Crystal  Symmetry  Theory  Magnetic moment per atom [μ_B/atom]
MnSO3F2  #2  r2SCAN+U  0.0